First-principles data

| compound | symmetry | system | functional | remark | result |
|---|---|---|---|---|---|
| the aqueous cleavage of the Si-O bond of SiF3-OSiH3 (a cluster model of SiO2) by HF with H3O⁺ | - | 3 further explicit waters, etchant at 1 mol/L, its parts already together, associative path | r2SCAN-D4/SMD//B3LYP-D4 | this method missed its lab check | ΔG‡(25 °C, largest rise from reactants or any earlier minimum) 45.7 kJ/mol; log₁₀(k_TST/s⁻¹) per bond (25 °C, [preassociated etchant] = 1 M) 4.8 |
| free-standing (001) slab of tetragonal (P42/nmc) HfO2 with 6 cation layers | - | planes indexed in a 3.6 Å × 3.6 Å × 5.2 Å cell, no surface passivation, after in-plane cell relaxation, using pre-relaxation areas | one-shot HSE06 on r2SCAN+rVV10 orbitals and geometries | not checked against measurements; the film left that phase as it relaxed, and what it became depends on the search; the k-mesh can miss a band edge | ionisation energy (mean of both faces) 9.27 eV; depth of the conduction band minimum below the vacuum level, averaged over both faces 3.29 eV; calculated band gap (counting any surface states) 5.98 eV |
| aqueous reaction of water with the SiO2 model cluster Si(OH)3-OSi(OH)3 that breaks the Si–O bond | - | +3 explicit H2O, pure H2O, associative, not the lowest path found | DLPNO-CCSD(T)/CBS//B3LYP-D4 plus ωB97M-V/SMD solvation | this method missed its lab check | ΔG‡(25 °C, largest rise from reactants or any earlier minimum) 92.7 kJ/mol |
| adsorbate-free GaAs(110) | - | recoil ejection of As from the surface, 7.916 eV As recoil perpendicular to and away from the surface, outermost site, 3 As–Ga surface bonds, cell area 1.35 nm², 0 K, one run | r2SCAN molecular dynamics | - | ΔPE at 152.2 fs 6.47 eV; ΔPE at 206.05 fs 6.70 eV |
| a-Al2O3 (7.2 OH/nm²) | - | reaction O-H* + RuCpEt(CO)2 → O-Ru(C5H5)(CO)2* + C2H6 (RuCpEt(CO)2 = dicarbonyl(cyclopentadienyl)(ethyl)ruthenium), cell footprint 1.11 nm² | r2SCAN+rVV10 | this method missed its lab check on barriers; one patch of a glass that a learned potential made; the saddle may be that of another motion; the slab has a lower form | ΔE‡ relative to the separated reactants 0.80 eV |
| diamond cubic Si | - | (Au_Si–B_Si) defect complex, charge 0, spin 1, about C1 symmetry, nucleus: Si with 3 Si at 2.34 to 2.37 Å and 1 Au at 2.49 Å, 4.07 Å from the atom with the most spin | r2SCAN on HSE06 geometries | the ground state is unsure | Voronoi atomic spin population ρ 0.240 electrons |
| a-In–Ga–Zn–O with cation ratio In:Ga:Zn = 2:3:1 | - | Ga atom (bonded to 4 O; 3.48 Å from the defect) at an O vacancy (charge +2; the missing O was bonded to 1 In and 2 Ga; nearest metals In at 2.1 Å, Ga at 2.3 Å, Ga at 2.5 Å, Ga at 2.6 Å and Ga at 3.5 Å) | LAK on r2SCAN geometries | such values missed their lab check; a learned potential made the glass | C_Q(⁷¹Ga) -23.8 MHz |
| clean (110) facet of W | - | reaction [C2H5S]* + Hf(NMe2)4 → NMe2* + [C2H5S]Hf(NMe2)3 (Hf(NMe2)4 = tetrakis(dimethylamido)hafnium) at a full inhibitor layer of ethanethiol (bound by EtSH → C2H5S* + ½ H2; 6.1 per nm²), less one molecule per cell,, A = 1.48 nm², P = 10 Pa | transition-state theory on r2SCAN+rVV10 | not checked against measurements; from a constrained structure, not a true saddle; the final products' energy is unknown; with estimated vibrations | common logarithm of the net per-site reaction rate in s⁻¹ at 150 °C, competition from other reactions ignored -21.8; common logarithm of the net per-site reaction rate in s⁻¹ at 250 °C, competition from other reactions ignored -18.9; common logarithm of the net per-site reaction rate in s⁻¹ at 350 °C, competition from other reactions ignored -17.0 |
| amorphous indium gallium oxide with an atomic In:Ga ratio of 1:1 | - | O atom (bonded to 3 In; 3.32 Å from the defect) at an O vacancy (charge 0; the missing O was bonded to 1 In and 2 Ga; nearest metals Ga at 1.5 Å, Ga at 1.6 Å, In at 2.3 Å, In at 3.5 Å and Ga at 3.6 Å) | r²SCAN | not checked against measurements; a learned potential made the glass; includes a lasting rearrangement of the glass; with the core hole its sign may differ | initial-state O 1s core-level binding energy shift relative to the O average in the defect-free film -0.29 eV; change in the atom's initial-state O 1s binding energy on introducing the defect 0.08 eV |
| pristine bixbyite-type In2O3(111) after adsorption of 2.3 H/nm² | - | removal of one surface atom as H2O(g), simulation cell with a 1.78 nm² cross-section parallel to the surface | HSE06//r2SCAN+rVV10 | not checked against measurements; an upper bound; electrons probably enter the slab's conduction band, so it's sensitive to the cell and method; its electronic state is in doubt | lowest removal energy found among the sites, with any ligands supplied by the surface 1.27 eV |
| gaseous AcOMe | - | name: methyl acetate | r2SCAN-D4//ωB97X-D3(BJ) | not checked against measurements; the ion is at best metastable | adiabatic EA (anion relaxes to weakly associated fragments) -0.15 eV; vertical detachment energy (VDE) of the anion as a loosely bound fragment complex 3.51 eV |
| 4H-SiC | - | (Al_Si–v_C) defect complex, 4H polytype, charge +1, on the C site with 4 Si at 1.89 Å and the Si site with 4 C at 1.88 to 1.89 Å, atom: C with 3 Si at 1.84 to 1.88 Å and 1 Al at 1.93 Å, 1.9 Å from the defect | HSE06 ΔSCF on r2SCAN geometries | such values missed their lab check | C 1s XPS chemical shift vs. the equivalent site in the defect-free crystal -0.16 eV; C 1s BE shift referenced to the mean over C sites in the pristine host -0.19 eV |
| hydroxylated (101) surface of α-cristobalite SiO2, 4.9 OH nm⁻², all single silanols | - | reaction O-Hf(C5H5)(NMe2)2* + O → O-Hf(C5H5)(NMe2)(NMeCH2)* + OH (hydrogen abstraction by a radical; following O-H* + HfCp(NMe2)3 → O-Hf(C5H5)(NMe2)2* + HNMe2; the grafted Hf is bonded to one O of the surface), cell cross-section 1.63 nm² parallel to the surface | RPBE//r2SCAN+rVV10 | not checked against measurements | overall reaction energy, from separated reactants to separated products -0.72 eV; overall reaction energy at the best site found, separated reactants to separated products -0.78 eV |
| hcp Zn | P63/mmc | - | RPBE + Boltzmann transport | - | a-axis phonon-limited resistivity at 673 K 17.1 μΩ-cm; electron-phonon resistivity at 673 K along [001] 23.9 μΩ-cm; directionally averaged electron-phonon resistivity at 673 K 18.9 μΩ-cm |
| EtI adsorbed on bare Mo(110) | - | coverage 0.89 per nm², intact | r2SCAN+rVV10 | at best metastable, as a reacted form is lower in r2SCAN+rVV10 | Bader charge on the adsorbate (net, positive for electron loss) -0.18 e; ΔΦ_ads -0.90 eV |
| argutite (GeO2) | - | (Al_Ge–H_i) defect complex, charge 0, atom: O with 2 Ge at 1.86 to 1.87 Å and 1 Al at 1.88 Å, 1.9 Å from the defect | PBEsol ΔSCF on r2SCAN geometries | such values missed their lab check | binding-energy shift of the O 1s photoemission peak from its position in the defect-free material -0.39 eV |
| gaseous CCl3CH2 | - | - | ωB97M-V//ωB97X-D3(BJ) | not checked against measurements | adiabatic EA (anion relaxes to weakly associated fragments) 3.48 eV |
| cleavage of the Si–H bond in the silicon cluster model SiH(SiH3)2–H by HCl in aqueous solution | - | adduct-free direct pathway, 1 M etchant as a preformed complex, 3 added explicit waters | B3LYP-D4/C-PCM | this method missed its lab check | Gibbs free energy rise ΔG (25 °C, between the two barrier-defining points of ωB97M-V) 112.4 kJ/mol |
| InGaZnO4 | P2/m | vacancy of Zn, with its cations ordered, net spin 1 μB at charge -1 and 0 μB at charge -2 | DD-r2SCAN + one-dimensional multiphonon theory with HSE06 coupling | one charge is never the lowest (negative U); the carrier changes its orbital on the way; such values missed their lab check badly, and real capture can be far faster | direct multiphonon electron capture cross-section at 300 K, charge state -1 3e-19 cm² |
| Sb substituting for Si at the Σ9 (221)[1-10] symmetric tilt grain boundary in fluorite CoSi2 | - | A = 1.27 nm² per solute | r²SCAN | not checked against measurements | ΔW_sep per solute atom (Rice-Wang), solute at the most stable site of either fracture surface, negative for embrittlement -1.69 eV; W_sep(segregated) − W_sep(clean), solute at the lowest-energy site on either fracture surface -0.21 J/m^2; surface binding energy of the solute with respect to a substitutional site in bulk CoSi2, most stable site on either fracture surface, negative for binding -2.31 eV |
| R-type (parallel) bilayer GaSe with the stacking sequence AbbA BccB | - | bottom-up stacking notation, uppercase anions, clamped-ion calculation in an external out-of-plane field D/ε0 (up is positive), top-minus-bottom vacuum potential difference with the external ramp removed | HSE06 on r2SCAN+rVV10 geometries | not checked against measurements | ΔV at D/ε_0 = -2 V/nm -2654.9 mV; ΔV at D/ε_0 = 0 V/nm -15.7 mV; ΔV at D/ε_0 = 2 V/nm 2623.5 mV |
| cubic Ge | Fd-3m, No. 227 | N_Ge at the (111) CTB, charge state +1 | HSE06 on r2SCAN geometries (VASP) | not checked against measurements | segregation energy at the site closest to the fault plane (negative = bound) -0.024 eV; segregation energy at the lowest-energy site near the fault (negative = bound) -0.036 eV |
| a-In–Ga–Zn–O with cation ratio In:Ga:Zn = 3:1:2 | - | In atom (bonded to 6 O at 2.05 to 2.35 Å), non-defective cell, melt-quench realization 6 | r2SCAN with semicore states | such values missed their lab check, which had only other elements; a learned potential made the glass | ¹¹⁵In quadrupole coupling C_Q (eQV_zz/h) -306 MHz |
| gas-phase dissociative ionization e⁻ + CH2NMe2 → CH3N(CH)CH3 + H⁺ + 2 e⁻ | - | parent molecule: dimethylaminomethyl radical | ωB97M-V//ωB97X-D3(BJ) | not checked against measurements | thermodynamic threshold energy at 0 K 16.42 eV |